Computed values

[DFT-HSE06] Be3Ge4MgP8 [C2]: theoretical minimum vertical band gap = 1.857 eV, direction-averaged hole mass m_h (harmonic mean) = 0.318 m0